Simulation summary

[DFT (LDA)] Cu₂Ag₄Au₂Al (Cm, no. 8) (remark: doubtful: it includes the strain energy of another functional's geometry): energy of mixing ΔE_mix (reference states: Ag₄Au₄Al and Cu₄Ag₄Al, both in space group Cm) = -6.963 meV/atom